First-principles data

At the HSE06@PBE level, Zn6S5Se (space group P3m1) shows a theoretical widest DOS gap near the Fermi level EF of 2.526 eV and a theoretical energy separation between the highest filled and lowest empty states of 2.526 eV.

According to revPBE, a (001) slab of AlSc2N3 (space group Immm, #71) (4.6 Å thin film) (remark: doubtful: it includes the strain energy of another functional's geometry) has an E_surf of 2.91 J/m2.

According to PBEsol, Pb3Sn2SeSTe3 (space group C2, #5) has a ρ of 7.491 g/cm^3, a nearest-neighbor distance averaged over all atoms of 3.016 Å, a lattice parameter a of 7.623 Å, a unit-cell parameter b of 21.98 Å, a lattice parameter c of 7.618 Å and a β (conventional cell) of 110.0 °.

According to PBE, In2PSb (space group P3m1, #156) has a B0 of 45 GPa.